r²SCAN+D3(BJ)-ATM run on Cd6S5Se (P3m1), phosphorus atom occupying a selenium lattice site, 1/4 substitution (remark: doubtful: the moment doesn't fit the electron count, so bands are partly filled on this k-mesh) finished: calculated largest energy gap near the Fermi level = 0.898 eV, calculated energy gap between occupied and unoccupied states = 0.000 eV
PET-MAD-S 1.6 (machine-learned potential) run on RuTaN (P4/nmm), neutral nitrogen vacancy, vs. pure elements, 24 atoms/cell finished: defect formation enthalpy ΔHf = 2.02 eV
SCAN run on filled skutterudite Fe4LaP12, ruthenium atom occupying an iron lattice site, 25% Ru doping finished: near-Fermi-level density of states (DOS, window half-width ≈ 0.4 eV) = 0.244 states/eV per atom
GGA-PBEsol run on ordered Ba0.5Sr0.5TiO3 (P4mm), phosphorus atom occupying an oxygen lattice site (site 2 of 4), 1/24 substitution finished: net μ_spin per cell = 1 μ_B, highest spin magnetic moment among all atomic sites = 0.300 μ_B